{"compound": "orthorhombic KCuZrTe2Se", "space_group": "Cmcm, #63", "method": "r2SCAN+rVV10", "α_s (opaque sample) [%]": 66, "fraction of daylight transmitted by a 10-nm-thick film [%]": 35, "spectral width of the indefinite-permittivity range [eV]": 0.00, "average imaginary part of the interband relative permittivity (800–2500 nm)": 5.3}
{"compound": "monoclinic NaGeTeO5", "space_group": "C2/c, #15", "method": "r2SCAN", "α_s (opaque sample) [%]": 78, "fraction of daylight transmitted by a 10-nm-thick film [%]": 97, "spectral width of the indefinite-permittivity range [eV]": 1.13, "average imaginary part of the interband relative permittivity (800–2500 nm)": 3.3}